Simulation summary

Q: What does r2SCAN ΔSCF give for an In atom (neighbours O at 2.09, 2.19, 2.22 and 2.29 Å; H at 1.74 Å; nearest metal Zn at 2.92 Å; 1.74 Å from the defect) at interstitial H (charge -1; as H on metal; nearest metals In at 1.7 Å, In at 2.4 Å, In at 3.1 Å, Zn at 3.3 Å and Zn at 3.6 Å) in amorphous oxide with a metal composition of In:Ga:Zn = 4:2:3 (remark: not checked against measurements; a learned potential made the glass; usually not the lowest form at this charge; without the cell's charged background, about 0.2 eV higher per unit of positive charge)?
A: The ΔBE(In 3d) relative to the In mean in the defect-free film is -0.25 eV.

Q: What does HSE06 ΔSCF on r2SCAN geometries give for the nearest metal to an H on metal at interstitial H (charge -1) in amorphous In-Ga-Zn oxide (In:Ga:Zn = 4:1:1) (remark: not checked against measurements; a learned potential made the glass; without the cell's charged background, about 0.2 eV higher per unit of positive charge; some sites aren't minima in HSE06; some sites include a lasting rearrangement of the glass; most sites probably have a lower form)?
A: The In 3d core-level shift (CLS) averaged over 11 In sites and referenced to the mean In binding energy in the defect-free film is -0.12 eV, the In 3d BE shift vs. the defect-free film's In mean (lowest of 11 In sites) is -0.45 eV, the In 3d core-level binding energy shift relative to the In average in the defect-free film (maximum over 11 sites where the atom is In) is 0.18 eV, the average In 3d BE shift for the 5 sites with 4 O and 1 H nearest neighbors (vs. the In mean in the defect-free film) is -0.09 eV and the average In 3d BE shift for the 6 sites with 5 O and 1 H nearest neighbors (vs. the In mean in the defect-free film) is -0.15 eV.

Task: estimate the HSE06 ΔSCF on r2SCAN geometries result for an In atom (with a share of the trapped electrons; neighbours O at 2.11, 2.18 and 2.23 Å; nearest metal In at 2.80 Å; 3.6 Å from the defect) at interstitial H (charge -1; as a hydroxyl; nearest metals Ga at 2.3 Å, Ga at 2.8 Å, In at 3.3 Å, In at 3.3 Å and In at 3.6 Å) in amorphous InGaZnO4 quenched at 270 K/ps (remark: not checked against measurements; a learned potential made the glass; metals trap two of the electrons, and in HSE06 such forms are almost never as stable as charge +1; without the cell's charged background, about 0.2 eV higher per unit of positive charge).
Answer: ΔBE(In 3d) relative to the In mean in the defect-free film -0.61 eV

Q: What does r2SCAN ΔSCF give for an In atom (neighbours O at 2.19, 2.21, 2.21, 2.22 and 2.23 Å; H at 1.78 Å; nearest metal In at 3.11 Å; 1.78 Å from the defect) at an O vacancy holding one H (charge -1; as H on metal; the missing O was bonded to 3 In and 1 Ga; nearest metals Ga at 1.3 Å, In at 1.7 Å, In at 2.6 Å, In at 2.6 Å and In at 3.7 Å) in amorphous In-Ga-O with In:Ga = 3:1 (remark: not checked against measurements; a learned potential made the glass; metals trap two of the electrons, and in HSE06 such forms are almost never as stable as charge +1; without the cell's charged background, about 0.2 eV higher per unit of positive charge)?
A: The ΔBE(In 3d) relative to the In mean in the defect-free film is -0.03 eV.

Q: What does LAK ΔSCF on r2SCAN geometries give for an In atom (neighbours O at 2.07, 2.09, 2.21 and 2.37 Å; H at 1.78 Å; nearest metal Zn at 3.15 Å; 1.78 Å from the defect) at an O vacancy holding two H (charge 0; as two H on metals; the missing O was bonded to 3 In and 1 Zn; nearest metals In at 2.1 Å, In at 2.2 Å, Zn at 2.3 Å, In at 3.1 Å and In at 3.2 Å) in amorphous In-Ga-Zn oxide (In:Ga:Zn = 10:1:1) (remark: not checked against measurements; a learned potential made the glass)?
A: The ΔBE(In 3d) relative to the In mean in the defect-free film is -0.19 eV.

Task: estimate the PBEsol ΔSCF on r2SCAN geometries result for a C substitutional on O paired with a N substitutional on O (C(O)–N(O)) in bixbyite diindium trioxide (Ia-3, #206) (charge +3, atom: In with 3 O at 2.16 to 2.34 Å and 1 N at 2.24 Å, 1.6 Å from the defect) (remark: such values missed their lab check, which had only other elements).
Answer: In 3d BE shift referenced to the same crystallographic site in the pristine host 0.85 eV and In 3d core-level shift with respect to the site-averaged pristine bulk value 0.86 eV

Task: estimate the HSE06 ΔSCF on r2SCAN geometries result for an In atom (neighbours O at 2.06, 2.09, 2.15, 2.18 and 2.34 Å; nearest metal Zn at 3.01 Å) in amorphous In-Ga-Zn oxide (In:Ga:Zn = 3:2:1) (defect-free, quenched sample 2) (remark: not checked against measurements; a learned potential made the glass).
Answer: ΔBE(In 3d) relative to the In mean in the defect-free film 0.26 eV

Task: estimate the LAK ΔSCF on r2SCAN geometries result for an In atom (with a share of the trapped electrons; neighbours O at 2.16, 2.23, 2.27, 2.31 and 2.44 Å; nearest metal Zn at 2.71 Å; 1.89 Å from the defect) at an O vacancy (charge 0; the missing O was bonded to 2 In and 1 Zn; nearest metals Zn at 1.7 Å, In at 1.9 Å, In at 2.1 Å, In at 3.3 Å and Zn at 3.5 Å) in amorphous oxide with a metal composition of In:Ga:Zn = 2:1:3 (remark: not checked against measurements; a learned potential made the glass; it may ionize in a larger cell).
Answer: ΔBE(In 3d) relative to the In mean in the defect-free film -0.40 eV

Q: What does r2SCAN ΔSCF give for an In atom (neighbours O at 2.05, 2.06, 2.25 and 2.47 Å; H at 1.79 Å; nearest metal In at 3.05 Å; 1.79 Å from the defect) at an O vacancy holding two H (charge 0; as two H on metals; the missing O was bonded to 4 In; nearest metals In at 1.9 Å, In at 2.4 Å, In at 2.6 Å, In at 3.5 Å and In at 3.6 Å) in amorphous oxide with a metal composition of In:Ga:Zn = 2:1:1 (remark: not checked against measurements; a learned potential made the glass; includes a lasting rearrangement of the glass)?
A: The ΔBE(In 3d) relative to the In mean in the defect-free film is 0.64 eV.

Q: What does LAK ΔSCF on r2SCAN geometries give for an In atom (with a share of the trapped electrons; neighbours O at 2.17, 2.20, 2.21, 2.21 and 2.37 Å; nearest metal In at 2.87 Å; 4.89 Å from the defect) at interstitial H (charge -1; as a hydroxyl; nearest metals Zn at 2.5 Å, Zn at 2.6 Å, Zn at 2.7 Å, In at 2.8 Å and Zn at 3.0 Å) in amorphous In-Zn-O with In:Zn = 1:1 (remark: not checked against measurements; a learned potential made the glass; it may ionize in a larger cell; metals trap two of the electrons, and in HSE06 such forms are almost never as stable as charge +1; includes a lasting rearrangement of the glass; without the cell's charged background, about 0.2 eV higher per unit of positive charge)?
A: The ΔBE(In 3d) relative to the In mean in the defect-free film is -0.77 eV.

Task: estimate the HSE06 ΔSCF on r2SCAN geometries result for an In atom (with a share of the trapped electrons; neighbours O at 2.12, 2.16, 2.20 and 2.24 Å; nearest metal In at 2.87 Å; 2.98 Å from the defect) at interstitial H (charge -1; as a hydroxyl; nearest metals In at 2.7 Å, In at 2.7 Å, Ga at 2.9 Å, In at 3.0 Å and In at 3.0 Å) in amorphous In-Ga oxide (In:Ga = 1:1) (remark: not checked against measurements; a learned potential made the glass; metals trap two of the electrons, and in HSE06 such forms are almost never as stable as charge +1; without the cell's charged background, about 0.2 eV higher per unit of positive charge).
Answer: ΔBE(In 3d) relative to the In mean in the defect-free film -0.56 eV

Task: estimate the r2SCAN ΔSCF result for an In atom (neighbours O at 2.05, 2.13, 2.22 and 2.30 Å; H at 1.89 Å; nearest metal Ga at 2.95 Å; 1.89 Å from the defect) at an O vacancy holding one H (charge +1; as H on metal; the missing O was bonded to 2 In and 1 Zn; nearest metals In at 2.1 Å, In at 2.1 Å, Zn at 2.2 Å, In at 3.2 Å and Zn at 3.2 Å) in amorphous oxide with a metal composition of In:Ga:Zn = 5:1:3 (remark: not checked against measurements; a learned potential made the glass; without the cell's charged background, about 0.2 eV higher per unit of positive charge).
Answer: ΔBE(In 3d) relative to the In mean in the defect-free film 0.80 eV

Q: What does r2SCAN ΔSCF give for an In atom (neighbours O at 2.06, 2.16, 2.16, 2.18 and 2.28 Å; nearest metal Ga at 3.16 Å; 2.3 Å from the defect) at an O vacancy (charge +2; the missing O was bonded to 2 In, 1 Ga and 1 Zn; nearest metals In at 2.1 Å, In at 2.3 Å, Ga at 2.4 Å, Zn at 2.9 Å and Ga at 3.3 Å) in amorphous oxide with a metal composition of In:Ga:Zn = 3:1:2 (remark: not checked against measurements; a learned potential made the glass; includes a lasting rearrangement of the glass; without the cell's charged background, about 0.2 eV higher per unit of positive charge)?
A: The ΔBE(In 3d) relative to the In mean in the defect-free film is 0.32 eV.

Task: estimate the LAK ΔSCF on r2SCAN geometries result for an In atom (neighbours O at 2.10, 2.14, 2.16, 2.18, 2.19 and 2.27 Å; nearest metal Ga at 3.10 Å; 3.06 Å from the defect) at interstitial H (charge +1; as a hydroxyl; nearest metals Ga at 2.4 Å, Ga at 2.5 Å, In at 2.6 Å, In at 2.9 Å and In at 3.1 Å) in amorphous In-Ga-O with In:Ga = 1:2 (remark: not checked against measurements; a learned potential made the glass; without the cell's charged background, about 0.2 eV higher per unit of positive charge).
Answer: ΔBE(In 3d) relative to the In mean in the defect-free film -0.16 eV

Q: What does HSE06 ΔSCF on r2SCAN geometries give for an In atom (with a share of the trapped electrons; neighbours O at 2.17, 2.17, 2.18 and 2.35 Å; nearest metal Zn at 2.91 Å; 5.68 Å from the defect) at interstitial H (charge -1; as a hydroxyl; nearest metals Ga at 2.3 Å, Zn at 2.4 Å, Zn at 2.7 Å, Zn at 2.8 Å and In at 3.0 Å) in amorphous oxide with a metal composition of In:Ga:Zn = 1:3:6 (remark: not checked against measurements; a learned potential made the glass; metals trap two of the electrons, and in HSE06 such forms are almost never as stable as charge +1; without the cell's charged background, about 0.2 eV higher per unit of positive charge)?
A: The ΔBE(In 3d) relative to the In mean in the defect-free film is -0.67 eV.